1. trigonal Sc$_2$TeS$_2$ (space group P-3m1): Slack's formula on r2SCAN+D3's elastic constants lattice thermal conductivity at 300 K from the Slack model 2.8 W m⁻¹ K⁻¹
2. stannite-type CuZn$_2$GaSe$_4$: Slack's formula on r2SCAN's elastic constants lattice thermal conductivity at 300 K from the Slack model 3.7 W m⁻¹ K⁻¹